Calculated properties

triclinic C12H16Cl4N2O6Pt (P-1), at 8 gigapascals | r²SCAN+SOC | CBM effective mass 1.26 m0
SnGe2Si13 (P-42m) | PBEsol (remark: doubtful: the gap is so narrow that the bands may be inverted) | CBM effective mass 0.24 m0
cubic CS2 (Pa-3) | SCAN+rVV10 | CBM effective mass 1.98 m0
trigonal ZnO (P3m1), +3.6% (0001) biaxial strain | PBEsol | CBM effective mass 0.12 m0 [expt.: unstrained ZnO (phase not stated): electron mass = 0.24 m_e (single crystal, bare mass, magnetic field perpendicular to c, cyclotron resonance)]
orthorhombic ordered Ga0.5Al0.5N (Pca21) | PBEsol | CBM effective mass 0.25 m0
rhombohedral HgZn5S4Te2 (R3) | r²SCAN-L | CBM effective mass 0.15 m0
monoclinic BaAg2SiS3Se (P21) | mBEEF | CBM effective mass 0.25 m0
monoclinic C6H14N4O6 (P21/c) | rVV10 (remark: doubtful) | CBM effective mass 8.12 m0
trigonal CsKTeSe (P3m1), +2.4% strain along [11-20], no Poisson relaxation | LDA | CBM effective mass 0.24 m0
trigonal YScCu2O4 (P-3m1), -2.4% (0001) biaxial strain | r²SCAN | CBM effective mass 0.95 m0
orthorhombic TiWO5 (Pmc21), uniaxial strain ε = -0.75% along [100] | PBEsol | CBM effective mass 0.99 m0
trigonal BaCa2CdSi2O8 (P-3m1), cell parameters taken from BaCa2MgSi2O8 | PBEsol | CBM effective mass 0.42 m0
orthorhombic PbSiO3 (Pmmn) | HSE06 | CBM effective mass 0.45 m0
C16H4Cl4N4 (P-1), +1% biaxial strain in the (001) plane | r²SCAN+rVV10 | CBM effective mass 2.57 m0
monoclinic Sr2BiSbO6 (C2/m) | LDA | CBM effective mass 0.45 m0
orthorhombic C5H3I2N (Fmm2), at 1 gigapascals | r²SCAN+D4 | CBM effective mass 0.81 m0